Calculated properties

Compound  Space group  Functional  Volume [Å³ per atom]
Ga2STe2  I41md  MS-PBEl  35.1